Computed values

When hollandite KIr4O8 in C2/m is calculated with r²SCAN, the shortest Ir–O distance is 1.96 Å and the shortest K–O distance is 2.61 Å.
We ran r²SCAN on CeB₂C₂ in P4/mbm and found that its CIELAB lightness L* is 61, its CIELAB a* is 2, its b* (CIELAB color) is 2 and its metric chroma C*_ab is 3.
When UAsSe in P4/nmm is calculated with r²SCAN, the U-projected spin moment magnitude from a calculation with spin-orbit coupling is 2.26 μ_B and the net spin magnetisation including spin-orbit coupling is 2.48 μB per formula unit.
When MgTaRu₂ in P4/mmm is calculated with r²SCAN, the average Bader volume per Mg atom is 5.2 Å^3, the average Bader volume per Ta atom is 12.9 Å^3 and the average Bader volume per Ru atom is 21.6 Å^3.
When MgZnGa₆ in P4/mmm is calculated with r²SCAN, the D(E_F) is 0.31 per eV per atom.
When C₁₀H₁₀Cl₆OZr in P1̄ is calculated with r2SCAN+rVV10, the Zr 4d electron count per atom (filled states) is 2.0, the zirconium 4d band centre (filled states only, valence band top at zero) is -2.66 eV, the H 1s electron count per atom (filled states) is 0.7, the hydrogen 1s band centre (filled states only, valence band top at zero) is -4.97 eV, the C 2p electron count per atom (filled states) is 2.8 and the carbon 2p band centre (filled states only, valence band top at zero) is -4.18 eV.
We ran r²SCAN on Ga3Al8 in C2/m and found that its D(E_F) is 0.36 per eV per atom.
We ran r2SCAN+rVV10 on CsSbP₂S₇ in C2 and found that its ΔH_f is -0.6 eV atom⁻¹.
When CoNiSi in Pnma is calculated with r²SCAN, the magnitude of the Ni quadrupole coupling constant is 5.06 MHz, the highest zero-field quadrupole resonance frequency of the Ni nuclei is 2.82 MHz, the electric field gradient V_zz at Si is -4.30 ×10²¹ V/m² and the η of the EFG at Si is 0.87.
When SeS in Fddd is calculated with r2SCAN+rVV10 shifted to the HSE06 gap, the calculated absorption onset energy minus bandgap is 0.44 eV, the direct optical absorption onset E_onset at 10 μm⁻¹ is 3.42 eV, the absorption coefficient at 589 nm from direct transitions is 0.00 per μm and the ideal solar conversion efficiency of a 0.5 micron thick PV cell without phonon-assisted absorption is 13.1 %.
We ran r²SCAN on Co2Pd6Cu in Fmmm and found that its 3d-projected local density of states at the Fermi level per eV per cobalt atom is 0.47, its 4d-projected local density of states at the Fermi level per eV per palladium atom is 0.41 and its 3d-projected local density of states at the Fermi level per eV per copper atom is 0.19.
We ran r²SCAN on TiNbSi in P6̄2m and found that its wavelength at the reflectance minimum is 440 nm and its reflectivity at the bottom of the spectral dip is 41 %.